1. InGaZnO4 in the amorphous state, Ga atom (neighbours O at 1.83, 1.83, 1.84 and 1.89 Å; nearest metal Zn at 2.94 Å; 2.18 Å from the defect) at an O vacancy (charge +2; the missing O was bonded to 3 In and 1 Ga; nearest metals Ga at 2.2 Å, In at 2.2 Å, In at 2.3 Å, In at 2.6 Å and Ga at 3.4 Å): r²SCAN (remark: not checked against measurements; a learned potential made the glass; without the cell's charged background, about 0.2 eV higher per unit of positive charge; with the core hole its sign may differ) initial-state Ga 1s binding-energy shift (relative to its element's mean in the defect-free film) 0.81 eV, initial-state Ga 1s binding-energy shift (relative to the same atom without the defect) 0.49 eV